Simulation summary

formula & space group & case & method & remark & specific surface energy [J m⁻²] \\
\hline
orthorhombic GeHfO8Sn2(100) surface & Cmmm & 9.9 Å film & LAK & doubtful: it includes the strain energy of another functional's geometry & 1.33 \\